thallium metavanadate [No. 62] / DFT-r2SCAN / formation energy from the elements: -2.1 eV atom⁻¹
NOSr4 [No. 10], (1 1 1) surface / PET-MAD, on structures that it relaxed and DFT didn't (remark: on (111), with the saddle 0.31 eV below the gas) / NH3 dissociation barrier starting from the gas-phase molecule, with energies and relaxed structures from a machine-learned interatomic potential: 0.00 eV
CoFeTi2 [No. 225], (1 1 0) surface / DFT-r2SCAN / WF: 4.4 eV
BaCeKO6Ta [No. 216] / DFT-r2SCAN / incompressibility: 151 GPa
CaPd2Ga2 [I4/mmm] / DFT-r2SCAN / net spin moment: 0.0 Bohr magnetons per atom
BiMgO6Sb [No. 102] / G₀W₀@r2SCAN / theoretical G0W0 band gap: 2.17 eV
TlTc2O8 [P-1] / r2SCAN+rVV10 / elastic shear modulus: 10 GPa / modulus of elasticity: 26 GPa
Mn8O40Si15W [No. 2] / r2SCAN+U / elastic shear modulus: 82 GPa / modulus of elasticity: 208 GPa
AlAs2In [No. 33] / r2SCAN+rVV10 / formation energy from the elements: -0.5 eV atom⁻¹
Cd2O7Pa2 [No. 227] / r2SCAN+rVV10 / elastic shear modulus: 40 GPa / modulus of elasticity: 108 GPa
O7Tl2W2 [No. 14] / DFT-HSE06 / theoretical minimum direct band gap: 3.23 eV / theoretical SOC-corrected band gap: 2.96 eV
Se30Ta37 [No. 6] / r2SCAN+D4 / V/N: 20 Å^3/atom
La2NiO6Si [No. 148] / DFT-r2SCAN / elastic shear modulus: 77 GPa / modulus of elasticity: 204 GPa
UTaN3 [Pnma] / DFT-HSE06 / theoretical band-gap energy: 0.5 eV
Ba2LiMg4O24P4TlW2 [No. 5], (0 0 1) surface, against: water / r2SCAN+rVV10 / semilocal ionisation potential IP = E_vac − EV: 9.75 eV / semi-local DFT electron affinity (EA): 6.82 eV
LiBiO2(OH)2 [P21/c] / r2SCAN+D4 / V/N: 10 Å^3/atom
K2O4SnZn [No. 82] / DFT-HSE06 / net spin moment: 0.0 Bohr magnetons per atom
CsNb2O4 [No. 25], compare: mixture / PBEsol against the same mixture relaxed again / ΔE vs. competing-phase mixture (PBEsol): -25 meV/atom
Ag3LiO8W2 [No. 58] / r2SCAN+U (remark: the crystal is unstable) / O2 release energy: 1.15 eV per molecule
Fe2HfTi [No. 123] / DFT-r2SCAN / V/N: 14 Å^3/atom
CaCs2I6Sn [No. 14], (0 1 0) surface / r2SCAN+rVV10 (remark: perhaps lowered by a distortion) / specific surface energy: 0.2 J/m²
Ni2Pt7 [No. 162] / DFT-r2SCAN / elastic shear modulus: 86 GPa / modulus of elasticity: 232 GPa
CuMo2O8Rb [No. 147] / DFT-r2SCAN / elastic shear modulus: 19 GPa / modulus of elasticity: 42 GPa
RbLaTa2O7 [P4/mmm] / r2SCANh / V/N: 15 Å^3/atom
bismuth oxide [No. 199] / DFT-r2SCAN / D_calc: 8.55 g/cm3 / energy relative to competing phases: 94 meV/atom / E_coh: 3.81 eV atom⁻¹ [observed: Bi2O3 (P21/c): cohesive energy 1735.6 kJ/mol, or 3.5977 eV per atom (298 K, enthalpy of atomisation at 298.15 K); Bi2O3 (bismite, P21/c): density 9200 kg/m³ (298 K)]
Al2AsBeInSe3Te [No. 1] / DFT-r2SCAN / elastic shear modulus: 28 GPa / modulus of elasticity: 69 GPa
Au2CMo2O2 [No. 166], (0001) surface / DFT-r2SCAN / WF: 7.5 eV
MoSn6Ti11 [No. 162] / DFT-r2SCAN / theoretical band-gap energy: 0.0 eV
B2Co2Y [No. 139], (0 0 1) surface / RPBE / C adsorption energy (RPBE): 2.06 eV / DFT-RPBE CH3 adsorption energy: 0.07 eV / RPBE adsorption energy of C relative to that of CH3: 1.99 eV
CsGa2Ta8Te8 [No. 83] / DFT-r2SCAN / net spin moment: 0.0 Bohr magnetons per atom
Zn2Be3Te5 [P21], interstitial H / r2SCAN, against HSE06's band edges / donor transition level below the conduction band minimum: 2.05 eV / depth of the defect's deepest level from the nearer band edge: 0.74 eV / EA − EV: 0.74 eV / formation energy of H_i⁺ at the VBM: 1.39 eV
Be3Te4Zn [No. 156] / DFT-r2SCAN / D_calc: 5.19 g/cm3 / energy relative to competing phases: 29 meV/atom / E_coh: 3.21 eV atom⁻¹